[HSE06] SrAl2S4 (I422), +1.6% biaxial strain in the (110) plane, other dimensions held: theoretical minimum direct band gap = 4.917 eV, E_strain = 3.958 meV/atom, average in-plane stress (tensile positive) = 1.616 GPa
[r2SCAN+rVV10] orthorhombic Ge2 Hf1 O8 Ti1 (Cmm2), on the lattice of HfSnGe2O8: theoretical minimum direct band gap = 2.150 eV
[PBEsol] Ag2O3 (Fdd2), -1.5% uniaxial strain along [001]: theoretical minimum direct band gap = 0.630 eV
[mBJ] tetragonal potassium indium sulfide (KInS2) (I-4m2): theoretical minimum direct band gap = 3.049 eV
[evGW0@r2SCAN] Ag3NbSe2Te2 (Cmm2): theoretical minimum direct band gap = 2.709 eV
[RS-DDH] tetragonal rubidium lithium sulfide (RbLiS) (P4/nmm): theoretical minimum direct band gap = 4.646 eV
[HSE06] orthorhombic H2 I4 K1 Rb1 (I222): theoretical minimum direct band gap = 4.691 eV, modulus of rigidity (Hill average) = 4.33 GPa, Hill-averaged Young's modulus = 11.14 GPa, Poisson's ratio ν_H in the Hill approximation = 0.285, longitudinal acoustic velocity (polycrystalline average) = 2.038 km s⁻¹, shear sound speed (polycrystalline) = 1.117 km s⁻¹
[mTASK] rhombohedral calcium bismuth selenide (Ca3Bi2Se6) (R-3m): theoretical minimum direct band gap = 2.022 eV
[r2SCANh] tetragonal Ce1 I1 N1 (P4/nmm): theoretical minimum direct band gap = 1.960 eV
[PBEsol+D3] Rb2Se (Fdd2): theoretical minimum direct band gap = 1.982 eV
[WC] rhombohedral strontium calcium sulfide (SrCaS2) (R-3m): theoretical minimum direct band gap = 2.927 eV
[TASK] monoclinic yttrium silver selenide (YAgSe2) (P2/m), on the lattice of YAgS2: theoretical minimum direct band gap = 2.341 eV
[HSE06] GeClBr (Pmn21): theoretical minimum direct band gap = 2.931 eV
[HSE06] BiSbO4 (I41/a): theoretical minimum direct band gap = 3.855 eV
[r2SCAN] orthorhombic barium sulfide (BaS2) (Immm), +3.6% biaxial strain in the (010) plane, other dimensions held: theoretical minimum direct band gap = 1.684 eV
[PBEsol0] tetragonal C1 Ge2 Pt3 Zr3 (I-4m2): theoretical minimum direct band gap = 1.677 eV